Compound; Space group; System; Method; Remark; Result
*SiH3SiHSiH3 decomposition to *SiH3SiH + *SiH3 over the Ni/Si-terminated (010) facet of NiSi (lattice constants b < a < c); -; -; rev-vdW-DF2; "this method missed its lab check; the surface itself rearranges; an adsorbate has partly split"; E_TS − E_IS, with the adsorbed reactant as initial state 0.24 eV
Zr-site co-substituted BaZrO3 perovskite (1 Al + 1 Ta, 8-f.u. cell); -; lowest arrangement found, stress-free, space group Pm-3m; r2SCAN+rVV10; not checked against measurements; "average bond length at the Ta sites 2.002 angstrom; minimum Ta bond distance d_min 2.002 angstrom; CN_eff(Ta) 6; largest Ta displacement magnitude u_max from ideal positions 0.00 angstrom; largest O displacement magnitude u_max from ideal positions 0.07 angstrom"
pristine (101) facet of anatase TiO2; -; "surface Ti atom (bonded to 5 O, and to F of the adsorbate; 0.8 Å below the adsorbate-free surface's top heavy atom) beside intact adsorbed hexafluoroacetylacetone (enol), at a coverage of 0.86/nm²"; r2SCAN on r2SCAN+rVV10 geometries; "at best metastable, as a reacted form is lower; less sure, as electrons probably drifted into a level that the hole pulls down"; Ti Bader charge (core-hole state, incl. hole charge) 2.07 e
AlN; -; nearest-neighbor Mg_{Al}–Ti_{Al} pair, ground-state structure at each charge state q; DD-r2SCAN; not checked against measurements; "(+1/0) thermodynamic transition level above the valence band edge 0.69 eV; shift per unit pressure of the (+1/0) defect level measured from the valence band edge, E_T − E_V -6 meV/GPa; pressure dependence of the (+1/0) level depth below E_C, d(E_C − E_T)/dP 49 meV/GPa"
amorphous SiO2 terminated with 2.1 OSiMe3 and 2.1 OH per nm²; -; "O atom (in C2HF3O2; bonded to H and C; donating an H bond to O) of reacted CF3COOH (turned into C3H4F3O2 (with CH3 from the slab, on Si)), at a coverage of 0.69/nm²"; HSE06 ΔSCF on r2SCAN+rVV10 geometries; "its lab check passed, but had no case like this; one small patch, and a learned potential made the glass; the surface is metastable, as it has a lower form; other products may be lower"; "binding energy E_b of the oxygen 1s level with respect to the vacuum level of the surface without adsorbates (calibrated to one measured line) 537.95 eV; O 1s core-level shift with respect to the substrate line 0.41 eV"
beta-Ga2O3; -; nearest-neighbor Be_{Ga}–Be_{Ga} pair, charge -1, spin 1/2, on the Ga site with 4 O at a mean 1.84 Å and the Ga site with 4 O at a mean 1.84 Å, about Cs symmetry, nucleus: O with 2 Be at 1.81 Å and 1 Ga at 2.12 Å, with the most spin; r2SCAN on HSE06 geometries; in a test radical the isotropic part was over 25% off the all-electron value; "¹⁷O A_iso -111 MHz; anisotropic ¹⁷O hyperfine coupling constant b (A∥ = a + 2b) -125 MHz"
homogeneous gas-phase protolytic reaction between WO2(CH3O)Cl and CH3OH producing WO2(CH3O)2 and HCl; -; -; ωB97M-V//ωB97X-D3(BJ); this method missed its lab check on transition metals' reaction enthalpies; "ΔH of reaction at 298 K 8.5 kJ/mol; ΔG_rxn (100 °C, 1 bar) 16.6 kJ/mol; ΔG_rxn (200 °C, 1 bar) 19.2 kJ/mol; ΔG_rxn (300 °C, 1 bar) 21.8 kJ/mol; ΔG_rxn (400 °C, 1 bar) 24.4 kJ/mol"
reaction Al(EtCp)Cl2* → AlCl2* + (EtCp)* on Al/Ru-terminated RuAl(110); -; -; harmonic transition-state theory on r2SCAN+rVV10//rev-vdW-DF2; "the same calculation in rev-vdW-DF2 missed its lab check on barriers; the slab's lower magnetic state isn't used"; "log10 k_b (s⁻¹ per site, unit coverages) at 300 °C 8.7; log10 of the reactive sticking coefficient at 300 °C 0.0"
Si3N4/Si(111) interface; -; "N atom (bonded to 1 H at 1.01 Å and 2 Si at 1.67 to 1.72 Å; 5.7 Å from the defect's centre; 1.5 Å into the amorphous Si3N4 from the interface) at an N vacancy (charge 0; spin moment 1 μB; 1.2 Å into the amorphous Si3N4 from the interface) in a stack"; PBEsol ΔSCF on HSE06 geometries; "atoms' shifts narrowly missed their lab check; one small model of the interface"; "initial-state contribution to the N 1s core-level shift relative to the mean line position inside defect-free amorphous Si3N4 -0.01 eV; final-state contribution to the N 1s core-level shift relative to the mean line inside defect-free amorphous Si3N4 0.06 eV"
alpha-Al2O3; R-3c; Pt_{Al}, charge -2, spin 1/2, about C1 symmetry, nucleus: O with 4 Al at 1.86 to 1.99 Å, 2.82 Å from the atom with the most spin; HSE06; this charge is never the stable one; "¹⁷O A-tensor eigenvalue of smallest magnitude -3.40 MHz; ¹⁷O HFC principal value A_ii (second largest in magnitude) -3.49 MHz; ¹⁷O HFC principal value A_ii (greatest in magnitude) -7.68 MHz; core contribution to the ¹⁷O Fermi contact term 0.79 MHz"
C_O with an additional H near the a-SiO2/a-InGaZnO4 interface, model 2; -; depth in a-InGaZnO4 = 6.6 Å, relative to interface 1; HSE06; "one site in one model; one charge is only metastable; the glass itself may hold the carrier; a nearby site is lower; a lower state of another sort isn't counted; includes a wider rearrangement of the stack; its depth differs with its charge; this method missed its lab check"; +3/+2 CTL referenced to the VBM of amorphous InGaZnO4 -0.04 eV
monoclinic HfO2(010) between Pt(111) electrodes; -; "O atom (bonded to 1 Si at 1.68 Å and 2 Hf at 2.06 to 2.17 Å; bonded to the added Si; 3.9 Å into the monoclinic HfO2(010) from the electrode's outer plane) at Si on Hf's site (3.2 Å into the monoclinic HfO2(010) from the electrode's outer plane) in a stack"; PBEsol ΔSCF on r2SCAN geometries; "atoms' shifts narrowly missed their lab check; one small model of the interface; atoms move off their sites; the oxide's binding energies are probably too high"; O 1s BE (vs. E_F, calibrated to one measured line) 530.97 eV
antipolar orthorhombic (Pbca) ZrO2 with Ce on 6.25% of the cation sites; -; clamped to the polar phase's (001) plane at +2% biaxial strain, in its own lowest orientation, one quasi-random Zr30Ce2O64 cell; r2SCAN+rVV10; not checked against measurements; "shortest lattice parameter of the pseudocubic cell 4.978 angstrom; intermediate axis length of the pseudocubic unit cell 5.189 angstrom; longest pseudocubic lattice constant 5.394 angstrom"
ordered Hf0.5Zr0.5O2; Pc; V_{Hf}, total magnetic moment 0 μB for q = -2 and 1 μB for q = -3, metastable configuration at q = -3; r²SCAN; "one charge is never the lowest (negative U); this method missed its lab check"; "(-2/-3) thermodynamic transition level above the valence band edge 1.20 eV; (-2/-3) thermodynamic transition level below the conduction band edge 3.27 eV"
reaction RuCp2* + H* → Ru(Cp)* + CpH* on Ru(10-15) precovered with 11.8 H per nm²; -; periodic surface cell of 1.69 square nanometres; RPBE//rev-vdW-DF2; "an adsorbate's ring lies on the surface, and has nearly left its metal; the barrier may be far too high, as the path may not begin at the reactant's lowest pose; the barrier may be too low, as DFT didn't follow the whole path; DFT didn't follow the whole path"; E_a relative to separately adsorbed reactants 1.78 eV
homogeneous gas reaction in which RuF5 and SiH2I2 swap ligands to yield RuF4I and SiH2FI; -; -; ωB97X-D3(BJ); -; "transition-state entropy at 298 K and 1 bar (relative to the separated reactants, quartet path, step 3 of 3) -154.4 J/(mol K); zero-point contribution to the transition-state enthalpy (relative to the separated reactants, quartet path, step 3 of 3) 1.4 kJ/mol"